Computed values

Within r²SCAN+rVV10, CoFe₇ (space group No. 225) is found to have a density of states within about 0.2 eV of the Fermi level of 0.848 states/eV per atom, a spin polarisation near the Fermi level of -72.29 % and a largest spin moment on one atom of 2.899 μB.